Calculated properties

* ZrTi4Tc3 in P4/mmm, no. 123: r2SCAN meta-GGA (remark: the magnetic order is undecided) magnetization M 0.28 μB/atom
* OsCu2Be3 in P4/mmm, no. 123: r2SCAN meta-GGA magnetization M 0.00 μB/atom
* Ge2Se3Cl2 in Amm2, no. 38: rev-vdW-DF2 magnetization M 0.00 μB/atom
* Lu6WO12 in R-3, no. 148: r2SCAN meta-GGA magnetization M 0.00 μB/atom
* BeICl in I4_1/acd, no. 142: r2SCAN+rVV10 magnetization M 0.00 μB/atom
* CsCu4Se3 in P4/mmm: r2SCAN meta-GGA magnetization M 0.00 μB/atom
* Mg2TlAl in Fm-3m: r2SCAN meta-GGA magnetization M 0.00 μB/atom
* V3S8 in P-3m1, no. 164: r2SCAN meta-GGA (remark: the magnetic order is undecided) magnetization M 0.09 μB/atom
* Zr5Rh3S in P6_3/mcm, no. 193: r2SCAN meta-GGA magnetization M 0.00 μB/atom
* BaSb2Te2S2 in P21/m: r2SCAN meta-GGA magnetization M 0.00 μB/atom
* NaMnBeGe2 in P4/nmm: r2SCAN meta-GGA magnetization M 0.00 μB/atom
* AgAu(SeO4)2 in P-1: r2SCAN+rVV10 magnetization M 0.00 μB/atom
* PdSBr2 in P-1: HSE06+D3 magnetization M 0.00 μB/atom
* Th2AsN2 in P-3m1: r2SCAN+rVV10 (remark: the magnetic order is undecided) magnetization M 0.00 μB/atom
* Cs2PdAuCl5 in P4/mmm: DFT-LDA magnetization M 0.00 μB/atom
* CrSiSe3 in P312, no. 149: r2SCAN+rVV10 magnetization M 0.60 μB/atom